Calculated properties

An O atom (bonded to 1 Si at 1.69 Å and 2 Hf at 2.14 to 2.19 Å; 2.7 Å from the defect's centre; 0.1 Å into the monoclinic HfO2 from the interface) at an O vacancy with added N (charge -1; 0.3 Å into the monoclinic HfO2 from the interface) in a stack of layer of (001)-oriented m-HfO$_2$ with an amorphous SiO$_2$ underlayer was studied in HSE (remark: one small model of the interface), where its ground-state IAO charge of O equals -0.85 e.

Within HSE06 on HSE06+D3(BJ) geometries, an O atom (bonded to 3 Hf at 2.01 to 2.17 Å; 2.5 Å from the defect's centre; 4.1 Å into the amorphous HfO2 from the interface) at an O vacancy (charge 0; 3.2 Å into the amorphous HfO2 from the interface) in a stack of HfO$_2$ (amorphous) on WS$_2$ (monolayer) (remark: one small model of the interface) is found to have a ground-state IAO charge of O of -0.74 e.